| Formula | System | Method | Remark | Length of the shortest selenium–hydrogen bond [angstrom] | d_max(Se–H) [angstrom] | r(Se_ads–Ti_surf) [angstrom] | Height along the surface normal, measured from the adsorbate-free slab's topmost heavy atom [angstrom] |
|---|---|---|---|---|---|---|---|
| clean C54 TiSi₂(001) surface | Se atom (bonded to 2 H, and to Ti of the surface) of intact adsorbed H2Se, coverage = 0.64/nm2 | r2SCAN+rVV10 | the thin slab distorts; the surface is metastable, as it has a lower form; at best metastable, as a reacted form is lower | 1.47 | 1.48 | 2.72 | 2.7 |